Computed values

* ordered Zr₀.₂₅Ti₀.₇₅N (Pm3̄m, cubic): phonons alone in r²SCAN, at 300 K conduction-electron mean free path at 300 K calculated with r2SCAN plus any correction for spin-orbit interaction 2.9 nm, resistivity due to electron-phonon scattering at 300 K 22.44 micro-ohm cm